Calculated properties

We ran ωB97X-D3(BJ) on the reactant complex of the gas-phase ligand exchange Ta((CH3)3CN)(N(CH3)2)3 + Al(CH3)3 → Ta((CH3)3CN)(N(CH3)2)2(CH3) + Al(N(CH3)2)(CH3)2 (spin singlet) and found that its Ta-N distance (bond that the reaction breaks) is 2.13 Å, its Ta-N Mayer bond order (bond that the reaction breaks) is 0.65, its Al-C distance (bond that the reaction breaks) is 1.99 Å, its Al-C Mayer bond order (bond that the reaction breaks) is 1.04, its Ta-C distance (bond that the reaction forms) is 3.51 Å and its Ta-C Mayer bond order (bond that the reaction forms) is 0.09.